We ran DFT-r2SCAN on the (310) surface of half-Heusler LiGaSn in F$\bar{4}$3m and found that its γ$_{surf}$ is 0.87 J/m2.
We ran DFT-r2SCAN on the (11-2) surface of Sr5Au2O7 in C2/m and found that its γ$_{surf}$ is 0.38 J/m2.
We ran DFT-r2SCAN on the (230) surface of wurtz-kesterite Li$_{2}$ZnSnS$_{4}$ and found that its γ$_{surf}$ is 0.45 J/m2.
When the (11$\bar{2}$0) surface of Cd$_{3}$ZnTe$_{4}$ in P6$_{3}$mc is calculated with r²SCAN+rVV10, the γ$_{surf}$ is 0.35 J/m2.
When the (011) surface of Ta$_{2}$NiRhB$_{2}$ in Pmn2$_{1}$ (no spin) is calculated with DFT-r2SCAN, the γ$_{surf}$ is 3.01 J/m2.
We ran DFT-r2SCAN on the (10$\bar{1}$1) surface of Nb$_{6}$Ni$_{16}$Ge$_{3}$As$_{4}$ in R$\bar{3}$m (no spin) and found that its γ$_{surf}$ is 1.86 J/m2.
When the (010) surface of CuSi$_{2}$N$_{3}$ in Cc is calculated with DFT-r2SCAN, the γ$_{surf}$ is 2.10 J/m2.
We ran DFT (LDA) on the (113) surface of TiNb$_{3}$Re$_{2}$B$_{4}$ in Amm2 and found that its γ$_{surf}$ is 3.66 J/m2.
When the (0001) surface of HgAl2S3 in P-3m1 is calculated with DFT-r2SCAN, the γ$_{surf}$ is 0.02 J/m2.
When the (203) surface of Li$_{2}$MgSnSe$_{4}$ in P2$_{1}$ is calculated with r²SCAN+rVV10, the γ$_{surf}$ is 0.45 J/m2.
When the (10$\bar{1}$0) surface of Sc$_{2}$InSe in P6$_{3}$/mmc is calculated with DFT-r2SCAN, the γ$_{surf}$ is 0.71 J/m2.
When the (310) surface of Nb$_{35}$WN$_{18}$ in Cm is calculated with DFT-r2SCAN, the γ$_{surf}$ is 2.80 J/m2.
We ran DFT-r2SCAN on the (10$\bar{1}$7) surface of SrHf(BO$_{3}$)$_{2}$ in R$\bar{3}$ (remark: perhaps lowered by a distortion) and found that its γ$_{surf}$ is 0.83 J/m2.
We ran DFT-r2SCAN on the (1-11) surface of Bi8In3IrTa3AsO28 in P1 (remark: perhaps lowered by a distortion) and found that its γ$_{surf}$ is 0.83 J/m2.
We ran DFT-r2SCAN on the (210) surface of half-Heusler LiInSn and found that its γ$_{surf}$ is 0.62 J/m2.
When the (20-1) surface of Ti6CN3 in P21/m is calculated with DFT-r2SCAN, the γ$_{surf}$ is 1.79 J/m2.